First-principles data

| compound | space group | system | theory | remark | result |
|---|---|---|---|---|---|
| zinc blende InAs | - | interstitial Mn atom (Mn<sub>i</sub>) | r2SCAN+rVV10 | a lower state may be missing | N<sub>unpaired</sub> (q = +2) 5; Mn local moment for q = +2 (PAW sphere) 4.21 μB |
| ZnTe | F-43m | Ga-for-Zn substitution (GaZn) | r2SCAN+rVV10 | - | N<sub>unpaired</sub> (q = +1) 0.0; N<sub>unpaired</sub> (q = 0) 1; N<sub>unpaired</sub> (q = -1) 0.0 |
| corundum (Al2O3) | - | Bi-on-Al substitution | r2SCAN | - | N<sub>unpaired</sub> (q = +2) 0.0; N<sub>unpaired</sub> (q = +1) 1; N<sub>unpaired</sub> (q = 0) 0.0; N<sub>unpaired</sub> (q = -1) 1; N<sub>unpaired</sub> (q = -2) 0.0; Bi local moment for q = +1 (PAW sphere) 0.17 μB |
| ζ-Nb<sub>2</sub>O<sub>5</sub> | - | W-for-Nb substitution (WNb) | r2SCAN | - | N<sub>unpaired</sub> (q = +1) 0.0; N<sub>unpaired</sub> (q = 0) 1 |
| tausonite (SrTiO<sub>3</sub>) | - | interstitial Co atom (Co<sub>i</sub>) | r2SCAN | a lower state may be missing | N<sub>unpaired</sub> (q = +4) 3; N<sub>unpaired</sub> (q = +3) 2; N<sub>unpaired</sub> (q = +2) 1; N<sub>unpaired</sub> (q = +1) 0.0; Co local moment for q = +4 (PAW sphere) 1.86 μB; Co local moment for q = +3 (PAW sphere) 1.66 μB |
| zinc blende AlAs | F-43m | interstitial Ta atom (Ta<sub>i</sub>) | r2SCAN | the spin is unsure; a lower state may be missing | N<sub>unpaired</sub> (q = +2) 3; N<sub>unpaired</sub> (q = +1) 2; N<sub>unpaired</sub> (q = 0) 1; Ta local moment for q = +2 (PAW sphere) 1.51 μB; Ta local moment for q = +1 (PAW sphere) 0.99 μB; Ta local moment for q = 0 (PAW sphere) 0.50 μB |
| HfZrO<sub>4</sub> | Cmmm | Ga-for-Hf substitution (GaHf) | r2SCAN | - | N<sub>unpaired</sub> (q = +2) 1; N<sub>unpaired</sub> (q = +1) 0.0; N<sub>unpaired</sub> (q = 0) 1; N<sub>unpaired</sub> (q = -1) 0.0; N<sub>unpaired</sub> (q = -2) 1; N<sub>unpaired</sub> (q = -3) 0.0 |
| 2H-MoSe<sub>2</sub> | P6<sub>3</sub>/mmc | interstitial O atom (O<sub>i</sub>) | r2SCAN+rVV10 | the spin is unsure; a lower state may be missing | N<sub>unpaired</sub> (q = 0) 0.0; N<sub>unpaired</sub> (q = -1) 1; O local moment for q = -1 (PAW sphere) 0.00 μB |
| tetragonal PbTiO3 | P4mm | Ta on Ti's site | r2SCAN | - | N<sub>unpaired</sub> (q = +1) 0.0; N<sub>unpaired</sub> (q = 0) 1 |
| trigonal YOF | - | H-for-F substitution (HF) | r2SCAN | - | N<sub>unpaired</sub> (q = +2) 0.0; N<sub>unpaired</sub> (q = 0) 0.0; N<sub>unpaired</sub> (q = -1) 1; N<sub>unpaired</sub> (q = -2) 0.0; H local moment for q = -1 (PAW sphere) 0.00 μB |
| 2H-WS<sub>2</sub> | - | Au-for-W substitution (AuW) | r2SCAN+rVV10 | the spin is unsure | N<sub>unpaired</sub> (q = +1) 0.0; N<sub>unpaired</sub> (q = 0) 1; N<sub>unpaired</sub> (q = -1) 0.0; Au local moment for q = 0 (PAW sphere) 0.03 μB |
| zinc blende ZnSe | - | interstitial C atom (C<sub>i</sub>) | r2SCAN | the spin is unsure; a lower state may be missing | N<sub>unpaired</sub> (q = +2) 0.0; N<sub>unpaired</sub> (q = +1) 1; N<sub>unpaired</sub> (q = -1) 1; C local moment for q = +1 (PAW sphere) 0.17 μB; C local moment for q = -1 (PAW sphere) 0.40 μB |
| 2H-WSe<sub>2</sub> | - | Sn-for-W substitution (SnW) | r2SCAN+rVV10 | the spin is unsure | N<sub>unpaired</sub> (q = +1) 1; N<sub>unpaired</sub> (q = -1) 1; N<sub>unpaired</sub> (q = -2) 0.0; Sn local moment for q = +1 (PAW sphere) 0.01 μB; Sn local moment for q = -1 (PAW sphere) 0.01 μB |
| CaF<sub>2</sub> | Fm-3m | P-for-F substitution (PF) | r2SCAN | - | N<sub>unpaired</sub> (q = -2) 0.0; P local moment for q = +1 (PAW sphere) 0.39 μB; P local moment for q = -1 (PAW sphere) 0.37 μB |
| zinc-blende GaSb | F-43m | interstitial Ru | r2SCAN+rVV10 | the spin is unsure; a lower state may be missing; the guest may have taken a host atom's site | N<sub>unpaired</sub> (q = +1) 1; Ru local moment for q = +1 (PAW sphere) 0.59 μB |
| ScAl<sub>7</sub>N<sub>8</sub> | Cm | C-for-Sc substitution (CSc), alloy with ordered site occupancies | r2SCAN | - | N<sub>unpaired</sub> (q = +1) 0.0; N<sub>unpaired</sub> (q = 0) 1; N<sub>unpaired</sub> (q = -1) 0.0; C local moment for q = 0 (PAW sphere) 0.45 μB |
| InAl<sub>7</sub>N<sub>8</sub> | Cm | Na-for-In substitution (NaIn), alloy with ordered site occupancies | r2SCAN | - | N<sub>unpaired</sub> (q = -1) 1; N<sub>unpaired</sub> (q = -2) 0.0 |
| Cu2O | Pn-3m | Al on Cu's site | r2SCAN | - | N<sub>unpaired</sub> (q = +2) 0.0; N<sub>unpaired</sub> (q = +1) 1; N<sub>unpaired</sub> (q = 0) 0.0; Al local moment for q = +1 (PAW sphere) 0.08 μB |
| cubic CdS | F-43m | N-for-S substitution (NS) | r2SCAN | the spin is unsure | N<sub>unpaired</sub> (q = +3) 2; N<sub>unpaired</sub> (q = +2) 1; N<sub>unpaired</sub> (q = +1) 0.0; N<sub>unpaired</sub> (q = 0) 1; N<sub>unpaired</sub> (q = -1) 0.0 |
| cubic Dy<sub>2</sub>O<sub>3</sub> | - | Si-for-O substitution (SiO) | r2SCAN | - | N<sub>unpaired</sub> (q = -2) 0.0 |
| 2H-AlN | - | interstitial Ag atom (Ag<sub>i</sub>) | r2SCAN | the spin is unsure; a lower state may be missing | N<sub>unpaired</sub> (q = +2) 1; N<sub>unpaired</sub> (q = +1) 0.0; N<sub>unpaired</sub> (q = 0) 1; N<sub>unpaired</sub> (q = -1) 0.0 |
| AlSb | F-43m | interstitial Cr atom (Cr<sub>i</sub>) | r2SCAN+rVV10 | a lower state may be missing; the guest may have taken a host atom's site | N<sub>unpaired</sub> (q = -1) 5; Cr local moment for q = -1 (PAW sphere) 3.49 μB |
| cubic BAs | - | interstitial Si atom (Si<sub>i</sub>) | r2SCAN | the spin is unsure; a lower state may be missing | N<sub>unpaired</sub> (q = +2) 0.0; N<sub>unpaired</sub> (q = 0) 0.0; N<sub>unpaired</sub> (q = -1) 1; Si local moment for q = -1 (PAW sphere) -0.01 μB |
| zinc-blende GaP | F-43m | Ge on P's site | r2SCAN | - | N<sub>unpaired</sub> (q = 0) 1; N<sub>unpaired</sub> (q = -1) 0.0; Ge local moment for q = 0 (PAW sphere) 0.13 μB |